Calculated properties

| Formula | Symmetry | Method | Result |
|---|---|---|---|
| orthorhombic Ca8 In1 Zn2 | Imm2 | DFT (r2SCAN) | EFG Vzz (Zn) 1.13 ×10²¹ V/m²; (Vxx − Vyy)/Vzz at the Zn site 0.80; abs(CQ) for Zn 3.34 MHz; highest zero-field quadrupole resonance frequency of the Zn nuclei 0.915 MHz; EFG Vzz (In) -7.10 ×10²¹ V/m²; (Vxx − Vyy)/Vzz at the In site 0.08 |
| tetragonal As4 Ir1 Ni3 Y2 | P-4m2 | DFT (r2SCAN) | EFG Vzz (Ir) -11.1 ×10²¹ V/m²; (Vxx − Vyy)/Vzz at the Ir site 0.00; abs(CQ) for Ir 219 MHz; highest zero-field quadrupole resonance frequency of the Ir nuclei 109 MHz |
| PdPtCu14 | Amm2 | DFT (r2SCAN) | EFG Vzz (Pt) -11.4 ×10²¹ V/m²; (Vxx − Vyy)/Vzz at the Pt site 0.22 |
| tetragonal Ca2 Ga3 Ir4 Mn1 | P-4m2 | DFT (r2SCAN) | EFG Vzz (Mn) 0.38 ×10²¹ V/m² |
| BaPdPtSn | R3m | DFT (r2SCAN) | EFG Vzz (Pt) 24.8 ×10²¹ V/m²; (Vxx − Vyy)/Vzz at the Pt site 0.00 |
| monoclinic In1 Ir1 Ti1 | C2/m | DFT (r2SCAN) | EFG Vzz (Ir) -30.6 ×10²¹ V/m²; (Vxx − Vyy)/Vzz at the Ir site 0.18 |
| tetragonal Au1 Ni1 | P4/nmm | DFT (r2SCAN) | EFG Vzz (Au) 2.33 ×10²¹ V/m²; (Vxx − Vyy)/Vzz at the Au site 0.00 |
| Ca2TaIr4Ge3 | P-4m2 | DFT (r2SCAN) | EFG Vzz (Ta) -1.25 ×10²¹ V/m² |
| Cs2HgCl4 | Pnma | r²SCAN+rVV10 | EFG Vzz (Hg) -8.57 ×10²¹ V/m²; (Vxx − Vyy)/Vzz at the Hg site 0.82; abs(CQ) for Hg 80.2 MHz; highest zero-field quadrupole resonance frequency of the Hg nuclei 44.4 MHz |
| rhombohedral Au1 Pd4 Te8 | R-3m | r²SCAN+rVV10 | EFG Vzz (Au) 2.05 ×10²¹ V/m²; (Vxx − Vyy)/Vzz at the Au site 0.00; abs(CQ) for Au 27.1 MHz; highest zero-field quadrupole resonance frequency of the Au nuclei 13.5 MHz |
| InIrO4 | P21/c | DFT (r2SCAN) | EFG Vzz (Ir) 30.9 ×10²¹ V/m²; (Vxx − Vyy)/Vzz at the Ir site 0.76 |
| hexagonal Au1 Nb1 Se2 | P63/mmc | DFT (r2SCAN) | EFG Vzz (Au) -35.3 ×10²¹ V/m²; (Vxx − Vyy)/Vzz at the Au site 0.00; abs(CQ) for Au 467 MHz; highest zero-field quadrupole resonance frequency of the Au nuclei 234 MHz |
| monoclinic Ga2 Pt1 Sc8 | C2/m | DFT (r2SCAN) | EFG Vzz (Pt) -3.89 ×10²¹ V/m²; (Vxx − Vyy)/Vzz at the Pt site 0.33 |
| tetragonal Co2 Pt1 Ti1 | P4/mmm | DFT (r2SCAN) | EFG Vzz (Pt) -13.4 ×10²¹ V/m²; (Vxx − Vyy)/Vzz at the Pt site 0.00 |
| monoclinic Ir1 Ni2 | C2/m | DFT (r2SCAN) | EFG Vzz (Ir) -5.03 ×10²¹ V/m²; (Vxx − Vyy)/Vzz at the Ir site 0.69; abs(CQ) for Ir 99.3 MHz; highest zero-field quadrupole resonance frequency of the Ir nuclei 53.4 MHz |
| tetragonal Au1 Pd1 Pt1 Sn1 | I-4m2 | DFT (r2SCAN) | EFG Vzz (Au) -11.9 ×10²¹ V/m²; (Vxx − Vyy)/Vzz at the Au site 0.00; abs(CQ) for Au 158 MHz; highest zero-field quadrupole resonance frequency of the Au nuclei 78.8 MHz |
| cubic Ir3 V1 | Pm-3m | DFT (r2SCAN) | EFG Vzz (Ir) -4.43 ×10²¹ V/m²; (Vxx − Vyy)/Vzz at the Ir site 0.00; abs(CQ) for Ir 87.3 MHz; highest zero-field quadrupole resonance frequency of the Ir nuclei 43.7 MHz |
| monoclinic Hg1 I2 N2 | C2/m | r²SCAN+rVV10 | EFG Vzz (Hg) 10.2 ×10²¹ V/m²; (Vxx − Vyy)/Vzz at the Hg site 0.00; abs(CQ) for Hg 95.0 MHz; highest zero-field quadrupole resonance frequency of the Hg nuclei 47.5 MHz |
| tetragonal Au2 Bi1 La5 | I4/mcm | DFT (r2SCAN) | EFG Vzz (Au) -6.51 ×10²¹ V/m²; (Vxx − Vyy)/Vzz at the Au site 0.98; abs(CQ) for Au 86.1 MHz; highest zero-field quadrupole resonance frequency of the Au nuclei 49.4 MHz |
| tetragonal Al1 Ba1 Mg2 Pt1 | P4/mmm | DFT (r2SCAN) | EFG Vzz (Pt) -7.93 ×10²¹ V/m²; (Vxx − Vyy)/Vzz at the Pt site 0.00 |
| tetragonal Ag1 Au1 Cu1 Pt1 | P4mm | DFT (r2SCAN) | EFG Vzz (Au) 6.81 ×10²¹ V/m²; (Vxx − Vyy)/Vzz at the Au site 0.00; abs(CQ) for Au 90.1 MHz; highest zero-field quadrupole resonance frequency of the Au nuclei 45.1 MHz |
| tetragonal Ir2 Nb1 Ta1 | P4/mmm | DFT (r2SCAN) | EFG Vzz (Ta) -0.71 ×10²¹ V/m²; abs(CQ) for Ta 54.6 MHz; highest zero-field quadrupole resonance frequency of the Ta nuclei 11.7 MHz; EFG Vzz (Nb) 0.29 ×10²¹ V/m² |
| Sc4Ni2PtCu | R-3m | DFT (r2SCAN) | EFG Vzz (Pt) -2.17 ×10²¹ V/m²; (Vxx − Vyy)/Vzz at the Pt site 0.00 |
| V2Rh9Pt | P4/mmm | DFT (r2SCAN) | EFG Vzz (Pt) 1.89 ×10²¹ V/m²; (Vxx − Vyy)/Vzz at the Pt site 0.00 |
| orthorhombic Nb1 Pt1 Ta1 | Fmm2 | DFT (r2SCAN) | EFG Vzz (Ta) -4.22 ×10²¹ V/m² |
| rhombohedral Ba2 Ir1 Rh1 Zn6 | R-3m | DFT (r2SCAN) | EFG Vzz (Ir) 9.99 ×10²¹ V/m²; (Vxx − Vyy)/Vzz at the Ir site 0.00; abs(CQ) for Ir 197 MHz; highest zero-field quadrupole resonance frequency of the Ir nuclei 98.5 MHz |
| rhombohedral Al3 Au1 Hf2 | R-3m | DFT (r2SCAN) | EFG Vzz (Hf) -5.19 ×10²¹ V/m²; abs(CQ) for Hf 423 MHz; highest zero-field quadrupole resonance frequency of the Hf nuclei 90.7 MHz; EFG Vzz (Au) 11.1 ×10²¹ V/m²; (Vxx − Vyy)/Vzz at the Au site 0.00 |
| monoclinic Co1 Pt1 Ti2 | P2/m | DFT (r2SCAN) | EFG Vzz (Pt) -10.4 ×10²¹ V/m²; (Vxx − Vyy)/Vzz at the Pt site 0.97 |
| tetragonal Au2 Mg3 | I4/mmm | DFT (r2SCAN) | EFG Vzz (Au) -5.96 ×10²¹ V/m²; (Vxx − Vyy)/Vzz at the Au site 0.00; abs(CQ) for Au 78.9 MHz; highest zero-field quadrupole resonance frequency of the Au nuclei 39.4 MHz |
| trigonal C3 Fe1 N3 Sr3 | P-3 | DFT (r2SCAN) | EFG Vzz (Sr) 7.25 ×10²¹ V/m²; (Vxx − Vyy)/Vzz at the Sr site 0.49; abs(CQ) for Sr 53.5 MHz; highest zero-field quadrupole resonance frequency of the Sr nuclei 8.74 MHz; EFG Vzz (Fe) 12.9 ×10²¹ V/m²; (Vxx − Vyy)/Vzz at the Fe site 0.00 |
| tetragonal Au1 Ir2 Sc3 | P4/mmm | DFT (r2SCAN) | EFG Vzz (Ir) 4.78 ×10²¹ V/m²; (Vxx − Vyy)/Vzz at the Ir site 0.00; abs(CQ) for Ir 94.3 MHz; highest zero-field quadrupole resonance frequency of the Ir nuclei 47.1 MHz; EFG Vzz (Au) 3.30 ×10²¹ V/m²; (Vxx − Vyy)/Vzz at the Au site 0.00 |
| triclinic Br8 Hg2 La1 Rb1 | P-1 | r²SCAN+rVV10 | EFG Vzz (Hg) -35.7 ×10²¹ V/m²; (Vxx − Vyy)/Vzz at the Hg site 0.29; abs(CQ) for Hg 334 MHz; highest zero-field quadrupole resonance frequency of the Hg nuclei 169 MHz |